Computed values

compound; space group; functional; lowest optical phonon frequency at Γ (imaginary shown as negative) [cm-1]
Al3CoRu2; P4/mmm; GGA-PBEsol; 133.7